Computed values

We ran PBE on a (11-20)-oriented surface of MgCdSe<sub>2</sub> (space group R3m, no. 160) (slab thickness = 10.8 Å) and found that its ionization energy is 5.9 eV.